Computed values

Formula	System	Method	Remark	Energy as a hydroxyl beside two trapped electrons less that as a hydride (charge -1) [eV]
a-In-Ga-Zn-O (In:Ga:Zn = 2:1:1) containing an H_i defect	mean over sites	DFT-HSE06	a learned potential made the glass; not checked against measurements; some of its traps are shallow in r2SCAN, and may ionise in a larger cell	-0.49